Q: What does PET-OMat-S (machine-learned potential) give for tantalum vanadium molybdenum carbide (TaVMoC<sub>2</sub>) (space group R3m)?
A: The elastic constant C44 is 114.6 GPa, the Poisson's ratio (Hill average) is 0.286, the longitudinal speed of sound in a polycrystal is 6.488 km/s, the transverse speed of sound in a polycrystal is 3.551 km/s and the elastic Debye temperature is 521.4 K.

Q: What does Stillinger-Weber (force field) give for ordered Cd<sub>0.5</sub>Hg<sub>0.5</sub>S (space group P3m1) (uniaxial strain ∥ [11-20]: +2%, transverse dimensions constant)?
A: The energy relative to the unstrained cell is 3.326 meV/atom and the uniaxial stress, positive in tension is 2.112 GPa.

Q: What does PBEsol give for hafnium zirconium nitride (HfZr<sub>2</sub>N<sub>3</sub>) (space group P-3m1)?
A: The formation energy is -1.98 eV/atom.

Q: What does LDA give for MoNbCN (space group R3m) (remark: doubtful: it includes the strain energy of another functional's geometry)?
A: The formation energy is -0.63 eV/atom.

Task: estimate the PBEsol result for lanthanum aluminum oxide (LaAl<sub>3</sub>O<sub>6</sub>) (space group P3m1).
Answer: formation energy -2.68 eV/atom

Q: What does LDA give for SiO<sub>2</sub> (space group Cc) (remark: doubtful)?
A: The hole mass (harmonic mean over directions) is 2.421 m_e.

Q: What does revTPSS give for W (space group Im-3m)?
A: The density of states at the Fermi level is 0.410 states/eV per atom.

Task: estimate the GFN1-xTB (tight binding) result for ordered NbWS<sub>0.5</sub>Se<sub>3.5</sub> (space group P3m1) (under 4 GPa pressure).
Answer: density of states within about 0.4 eV of the Fermi level 0.568 states/eV per atom